Simulation summary

r2SCAN gives La2Si3O9 [C2/m] a K/μ of 2.03, a longitudinal sound velocity of 7.24 km/s, a vt of 3.95 km/s, a mean sound velocity vm of 4.41 km/s, a ΘD of 586 K and a glass limit of κ_lat of 1.7 W/m·K.

r2SCAN predicts that Ni9Sn2S2 [I-4m2] has a density of states at the Fermi level with spin-orbit coupling of 0.54 per eV per atom.

r2SCAN gives BaCr2P2 [I4/mmm] a plasma energy ħω_p of 3.12 eV, an RMS Fermi velocity of 3.86 ×10⁵ m/s, a resistivity–mean free path product (ρλ) of 19.9 ×10⁻¹⁶ Ω m², a ħω_p,min of 1.71 eV, an ωp,max of 3.63 eV and an electrical resistivity times electron mean free path (ρ·λ) for transport along the best axis of 14.5 ×10⁻¹⁶ Ω m².

HSE06 predicts that CuFeCrSe4 [P4_122] has a calculated energy gap of 0.0 eV.

r²SCAN+U gives Ce2W3O12 [C2/c] a splitting between the top valence band and the next same-spin band of 0.00 eV and a splitting between the highest spin-up and highest spin-down valence states of 2.75 eV.

r2SCAN gives La2ScIn [I4/mmm] a formation energy per atom of -0.3 eV per atom.

r²SCAN+U+rVV10 predicts that MnIn3Br5 [I4/mcm] has an electron eff. mass (ab plane) of 0.57 m0 and a conduction-band effective mass along c of 3.1 m0.

r²SCAN+rVV10 gives CaLa6Te8 [Fm-3m] an average QTAIM charge of Ca of 1.45 e, an average QTAIM charge of La of 1.58 e and an average QTAIM charge of Te of -1.37 e.

r²SCAN+rVV10 predicts that Y5In2Te2 [Cmce] has a shear modulus G of 32.4 GPa, a Young's modulus of 83.3 GPa, a Poisson ratio (ν) of 0.28, a volumetric mass density of 6.08 g/cc, a bulk modulus of 63.9 GPa and a universal anisotropy factor AU of 0.40.

r²SCAN+rVV10 predicts that Cs4CdBi2 [R-3m] has an atomic volume of 56 Å³ per atom.

r²SCAN+rVV10 predicts that La3IrNSe [P2_1/m] has a C44 of 21.4 GPa, a C55 of 19.5 GPa, a C66 of 33.0 GPa, a C15 of 2.1 GPa, a C25 of 1.7 GPa and a C35 of 0.6 GPa.

r2SCAN gives Sc4ZnGeC2 [P-6m2] an average QTAIM charge of Sc of 1.65 e, an average QTAIM charge of Zn of -0.96 e, an average QTAIM charge of Ge of -1.20 e and an average QTAIM charge of C of -2.21 e.

r2SCAN gives ordered Sr0.75Ca0.25Pd2 [R3m] a number of electrons in occupied 4d states per Pd atom of 9.5 and a band center ε_4d − EF of occupied Pd states of -2.72 eV.

r2SCAN predicts that Sr4MgAu [P2_1/m] has a net spin moment μS from a spin-orbit calculation of 0.12 μB per formula unit.

r²SCAN+rVV10 predicts that C16H11N3 [P-1] has an average QTAIM charge of C of 0.13 e, an average QTAIM charge of H of 0.07 e and an average QTAIM charge of N of -0.98 e.

r2SCAN predicts that TaNbAuC [R3m] has an optical absorption per unit volume of a small spherical particle in water between 400 and 700 nm of 13 μm²/μm³ and an optical absorption per unit volume of a small spherical particle in water between 700 and 1350 nm of 4.7 μm²/μm³.